DFT results

[r2SCAN] CoLaPN [P4/nmm]: log moment slope with log volume = 2.97, hydrostatic bulk modulus = 162 GPa
[r2SCAN] Ir3RhBa2Sb4 [P-4m2]: log moment slope with log volume = 2.20, hydrostatic bulk modulus = 108 GPa